Calculated properties

With r2SCAN+rVV10, we obtain for gadolinium- and scandium-doped Pca2_1 HfO₂ with the two dopants on 6.25% and 6.25% of the cation sites respectively and 3.12% of the O sites vacant for charge compensation (zero external stress, random alloy modelled by one Hf₂₈Gd₂Sc₂O₆₂ SQS) an ECN of Gd of 6.6, an average length of bonds to Gd of 2.308 Å, an ECN of Hf of 6.6, an average length of bonds to Hf of 2.125 Å, an ECN of Sc of 6.2 and an average length of bonds to Sc of 2.122 Å.

With r2SCAN+rVV10, we obtain for polar Pca2₁ ZrO₂ containing Gd on 6.25% of cation sites together with compensating O-site vacancies on 1.56% of O sites ((001) film, equibiaxial strain +3%, one SQS realization, cell contents Zr₃₀Gd₂O₆₃) an ECN of Gd of 6.9, an average length of bonds to Gd of 2.351 Å, an ECN of Zr of 6.3, an average length of bonds to Zr of 2.153 Å, an ECN of O of 3.2 and an average length of bonds to O of 2.161 Å.

Calculations on antipolar Pbca Hf₀.₅Zr₀.₅O₂ co-doped with 3.12% Gd and 3.12% Sc on the cation sublattice and charge-compensated by 1.56% vacancies on the O sublattice (zero external stress, random alloy modelled by one Hf₁₅Zr₁₅GdScO₆₃ SQS) with r2SCAN+rVV10 yield an ECN of Gd of 6.0, an average length of bonds to Gd of 2.284 Å, an ECN of Hf of 6.7, an average length of bonds to Hf of 2.128 Å, an ECN of Zr of 6.8 and an average length of bonds to Zr of 2.148 Å.

With r2SCAN+rVV10, we obtain for tetragonal (P42/nmc) Hf0.5Zr0.5O2 with Gd on 6.25% of the cation sites and compensating vacancies on 1.56% of the O sites (stress-free, one quasi-random Hf15Zr15Gd2O63 cell) an ECN of Gd of 7.8, an average length of bonds to Gd of 2.352 Å, an ECN of Hf of 6.4, an average length of bonds to Hf of 2.124 Å, an ECN of Zr of 6.9 and an average length of bonds to Zr of 2.163 Å.

Calculations on monoclinic (P21/c) HfO2 with Gd on 12.5% of the cation sites and compensating vacancies on 3.12% of the O sites (clamped to the polar phase's (111) plane at +2% biaxial strain, in its own lowest orientation, one quasi-random Hf28Gd4O62 cell) with r2SCAN+rVV10 yield an ECN of Gd of 6.7, an average length of bonds to Gd of 2.308 Å, an ECN of Hf of 6.5, an average length of bonds to Hf of 2.118 Å, an ECN of O of 3.3 and an average length of bonds to O of 2.129 Å.

Calculations on tetragonal (P42/nmc) Hf₀.₅Zr₀.₅O₂ co-doped with 3.12 at.% Gd and 3.12 at.% Ta (cation basis) (zero external stress, random alloy modelled by one Hf₁₅Zr₁₅GdTaO₆₄ SQS) with r2SCAN+rVV10 yield an ECN of Gd of 7.7, an average length of bonds to Gd of 2.323 Å, an ECN of Hf of 6.5, an average length of bonds to Hf of 2.139 Å, an ECN of Zr of 6.6 and an average length of bonds to Zr of 2.152 Å.

Calculations on Hf₀.₅Zr₀.₅O₂ with the monoclinic P21/c structure, Gd acceptors on 6.25% of the cation sublattice, O-site vacancies (1.56%) providing charge compensation (polar-phase (111) in-plane lattice, ε_∥ = +3%, this phase in its lowest-energy epitaxial orientation, single quasirandom Hf₁₅Zr₁₅Gd₂O₆₃ supercell) with r2SCAN+rVV10 yield an ECN of Gd of 6.7, an average length of bonds to Gd of 2.297 Å, an ECN of Hf of 6.6, an average length of bonds to Hf of 2.125 Å, an ECN of Zr of 6.6 and an average length of bonds to Zr of 2.140 Å.

With r2SCAN+rVV10, we obtain for polar Pca2₁ ZrO₂ containing Gd on 12.5% of cation sites together with compensating O-site vacancies on 3.12% of O sites ((001) film, equibiaxial strain 0%, one SQS realization, cell contents Zr₂₈Gd₄O₆₂) (remark: a more distorted form of the stress-free polar phase is lower) an ECN of Gd of 6.9, an average length of bonds to Gd of 2.331 Å, an ECN of Zr of 6.5, an average length of bonds to Zr of 2.137 Å, an ECN of O of 3.3 and an average length of bonds to O of 2.151 Å.

Calculations on antipolar o-ZrO₂ (Pbca) with 3.12% of cation sites occupied by Gd and 3.12% by Ta (zero external stress, random alloy modelled by one Zr₃₀GdTaO₆₄ SQS) with r2SCAN+rVV10 yield an ECN of Gd of 6.9, an average length of bonds to Gd of 2.294 Å, an ECN of Zr of 6.8, an average length of bonds to Zr of 2.150 Å, an ECN of Ta of 6.7 and an average length of bonds to Ta of 2.051 Å.

Calculations on polar orthorhombic (Pca21) ZrO2 with Gd on 6.25% of the cation sites, Ge on 3.12% of the cation sites and compensating vacancies on 1.56% of the O sites (stress-free, one quasi-random Zr29Gd2GeO63 cell) with r2SCAN+rVV10 yield an ECN of Gd of 6.8, an average length of bonds to Gd of 2.299 Å, an ECN of Zr of 6.5, an average length of bonds to Zr of 2.141 Å, an ECN of Ge of 4.0 and an average length of bonds to Ge of 1.805 Å.

Calculations on tetragonal (P42/nmc) HfO₂ co-doped with 3.12 at.% Gd and 3.12 at.% Nb (cation basis) (zero external stress, random alloy modelled by one Hf₃₀GdNbO₆₄ SQS) with r2SCAN+rVV10 yield an ECN of Gd of 7.7, an average length of bonds to Gd of 2.324 Å, an ECN of Hf of 6.6, an average length of bonds to Hf of 2.137 Å, an ECN of Nb of 4.2 and an average length of bonds to Nb of 1.916 Å.

With r2SCAN+rVV10, we obtain for antipolar o-HfO₂ (Pbca) with 12.5% of cation sites occupied by Gd and 12.5% by Nb (zero external stress, random alloy modelled by one Hf₂₄Gd₄Nb₄O₆₄ SQS) an ECN of Gd of 6.8, an average length of bonds to Gd of 2.283 Å, an ECN of Hf of 6.8, an average length of bonds to Hf of 2.137 Å, an ECN of Nb of 6.5 and an average length of bonds to Nb of 2.047 Å.

With r2SCAN+rVV10, we obtain for antipolar Pbca Hf₀.₅Zr₀.₅O₂ co-doped with 6.25% Y and 6.25% Gd on the cation sublattice and charge-compensated by 3.12% vacancies on the O sublattice (zero external stress, random alloy modelled by one Hf₁₄Zr₁₄Y₂Gd₂O₆₂ SQS) an ECN of Gd of 6.8, an average length of bonds to Gd of 2.320 Å, an ECN of O of 3.4 and an average length of bonds to O of 2.145 Å.

With r2SCAN+rVV10, we obtain for gadolinium- and silicon-doped Pca2_1 Hf₀.₅Zr₀.₅O₂ with the two dopants on 12.5% and 6.25% of the cation sites respectively and 3.12% of the O sites vacant for charge compensation (zero external stress, random alloy modelled by one Hf₁₃Zr₁₃Gd₄Si₂O₆₂ SQS) (remark: a more distorted form of the stress-free polar phase is lower) an ECN of Gd of 6.9, an average length of bonds to Gd of 2.319 Å, an ECN of Hf of 6.3, an average length of bonds to Hf of 2.116 Å, an ECN of Zr of 6.4 and an average length of bonds to Zr of 2.135 Å.

With r2SCAN+rVV10, we obtain for polar Pca2₁ Hf₀.₅Zr₀.₅O₂ with cation-site fractions of 12.5% Gd and 12.5% Ta (zero external stress, random alloy modelled by one Hf₁₂Zr₁₂Gd₄Ta₄O₆₄ SQS) an ECN of Gd of 6.7, an average length of bonds to Gd of 2.286 Å, an ECN of Hf of 6.7, an average length of bonds to Hf of 2.135 Å, an ECN of Zr of 6.7 and an average length of bonds to Zr of 2.147 Å.

With r2SCAN+rVV10, we obtain for polar orthorhombic (Pca21) Hf0.5Zr0.5O2 with Gd on 6.25% of the cation sites, Sc on 6.25% of the cation sites and compensating vacancies on 3.12% of the O sites (stress-free, one quasi-random Hf14Zr14Gd2Sc2O62 cell) (remark: the polar phase is strongly distorted) an ECN of Gd of 7.5, an average length of bonds to Gd of 2.353 Å, an ECN of Hf of 6.6, an average length of bonds to Hf of 2.128 Å, an ECN of Zr of 6.5 and an average length of bonds to Zr of 2.138 Å.